DFT results

Task: estimate the HSE06 result for gallium at the germanium position in Ti2Hf3Ge3 in P63/mcm, #193 (substitution level 1/12).
Answer: density of states within about 0.4 eV of the Fermi level 0.380 states/eV per atom

Task: estimate the HSE06+D3(BJ) result for Bi substituting for Sn (next to 4 S and 2 Se) in Hf2Sn2S7Se in Pm (1 in 4) (remark: doubtful).
Answer: net spin moment of the cell 0.500 μB and largest spin moment on one atom 0.082 μB

Task: estimate the HSE06 result for AlIn5As3Sb3 in Amm2, #38.
Answer: density of states within about 0.4 eV of the Fermi level 0.289 states/eV per atom

Task: estimate the PBEsol result for SnIn5 in R32, #155.
Answer: lowest optical phonon at the zone centre (negative if imaginary) 36.33 cm⁻¹